PW91 run on AlGa2AsSb2 in Imm2, neutral antisite Sb on the Al sublattice (Sb_Al), 30-atom cell, from the pure elements (remark: doubtful: it includes the strain energy of another functional's geometry) finished: formation energy = 2.06 eV
LDA run on Mo2SBr2 in Cmcm, neutral S self-interstitial (S_i), 30-atom cell, from the pure elements (remark: doubtful: it includes the strain energy of another functional's geometry) finished: formation energy = 0.70 eV
PBEsol run on Co4AlLiSe8 in F-43m, neutral Se vacancy (V_Se) (next to 1 Al and 3 Co), 28-atom cell, from the pure elements finished: formation energy = 2.83 eV
SevenNet-0 (machine-learned potential) run on InB2P2As in I-4m2, neutral P vacancy (V_P), 30-atom cell, from the pure elements finished: formation energy = 1.45 eV
PBEsol run on CdZn3S3Se in Cm, neutral S interstitial, 32-atom cell, from the pure elements finished: formation energy = 1.91 eV
PBE+D3 run on Sn2CdMgO6 in R3, neutral Sn vacancy (V_Sn) (site 2 of 2), 40-atom cell, from the pure elements (remark: doubtful: it includes the strain energy of another functional's geometry) finished: formation energy = 10.65 eV
MACE-MPA-0 (machine-learned potential) run on PdTe2 (palladium ditelluride) in P-3m1, neutral Pd self-interstitial (Pd_i), 27-atom cell, Te-rich finished: formation energy = 0.96 eV
PBEsol run on ordered PtGe0.25Si0.75 in Pm, neutral H in an interstitial position (H_i), 32-atom cell, from the pure elements finished: formation energy = 1.29 eV
PBEsol run on hexagonal perovskite rubidium nickel trichloride, neutral Cl vacancy (V_Cl), 30-atom cell, from the pure elements (remark: doubtful: it includes the strain energy of another functional's geometry) finished: formation energy = 2.31 eV
LDA run on SnSi5 in P31m, neutral Si vacancy (V_Si) (site 5 of 5), 36-atom cell, Si-rich (remark: doubtful: it includes the strain energy of another functional's geometry) finished: formation energy = 3.35 eV
MACE-MPA-0 (machine-learned potential) run on CdLi2GeO4 in C222_1, neutral Cd vacancy (V_Cd), 32-atom cell, from the pure elements finished: formation energy = 4.57 eV
r2SCAN run on BeCd3S2Se2 in Cmm2, neutral F in an interstitial position (F_i), 32-atom cell, from the pure elements finished: formation energy = -1.93 eV